| formula | space group | method | result |
|---|---|---|---|
| Ti2Bi | I4/mmm | DFT-r2SCAN | plasma frequency 2.74 eV; rms Fermi velocity ⟨v_F²⟩^(1/2) 3.03 ×10⁵ m/s; ρ0λ product 23.6 ×10⁻¹⁶ Ω m²; smallest principal plasma frequency 2.48 eV; largest principal value of ωp 3.19 eV; resistivity–mean free path product along the best axis 18.0 ×10⁻¹⁶ Ω m² |
| Mg7In3 | C2/m | DFT-r2SCAN | plasma frequency 6.74 eV; rms Fermi velocity ⟨v_F²⟩^(1/2) 10.0 ×10⁵ m/s; ρ0λ product 11.4 ×10⁻¹⁶ Ω m²; smallest principal plasma frequency 6.53 eV; largest principal value of ωp 6.98 eV; resistivity–mean free path product along the best axis 10.8 ×10⁻¹⁶ Ω m² |
| ScHf3Te8 | R-3m | r²SCAN+rVV10 | plasma frequency 2.53 eV; rms Fermi velocity ⟨v_F²⟩^(1/2) 5.87 ×10⁵ m/s; ρ0λ product 47.6 ×10⁻¹⁶ Ω m²; smallest principal plasma frequency 1.67 eV; largest principal value of ωp 2.87 eV; resistivity–mean free path product along the best axis 38.0 ×10⁻¹⁶ Ω m² |
| Y2PtZn | Fm-3m | DFT-r2SCAN | plasma frequency 4.17 eV; rms Fermi velocity ⟨v_F²⟩^(1/2) 5.65 ×10⁵ m/s; ρ0λ product 16.6 ×10⁻¹⁶ Ω m² |
| Hf2Ru3Ga | P4/mmm | DFT-r2SCAN | plasma frequency 4.75 eV; rms Fermi velocity ⟨v_F²⟩^(1/2) 6.14 ×10⁵ m/s; ρ0λ product 14.6 ×10⁻¹⁶ Ω m²; smallest principal plasma frequency 4.66 eV; largest principal value of ωp 4.79 eV; resistivity–mean free path product along the best axis 13.8 ×10⁻¹⁶ Ω m² |
| Pd2InGa | P4/mmm | DFT-r2SCAN | plasma frequency 7.24 eV; rms Fermi velocity ⟨v_F²⟩^(1/2) 9.78 ×10⁵ m/s; ρ0λ product 9.51 ×10⁻¹⁶ Ω m²; smallest principal plasma frequency 6.70 eV; largest principal value of ωp 7.50 eV; resistivity–mean free path product along the best axis 8.75 ×10⁻¹⁶ Ω m² |
| La4CoGe2 | P21/m | DFT-r2SCAN | plasma frequency 2.09 eV; rms Fermi velocity ⟨v_F²⟩^(1/2) 3.21 ×10⁵ m/s; ρ0λ product 37.5 ×10⁻¹⁶ Ω m²; smallest principal plasma frequency 1.46 eV; largest principal value of ωp 2.56 eV; resistivity–mean free path product along the best axis 24.7 ×10⁻¹⁶ Ω m² |
| Sc4RhPd2Au | R-3m | DFT-r2SCAN | plasma frequency 5.47 eV; rms Fermi velocity ⟨v_F²⟩^(1/2) 5.95 ×10⁵ m/s; ρ0λ product 10.4 ×10⁻¹⁶ Ω m²; smallest principal plasma frequency 5.38 eV; largest principal value of ωp 5.51 eV; resistivity–mean free path product along the best axis 10.2 ×10⁻¹⁶ Ω m² |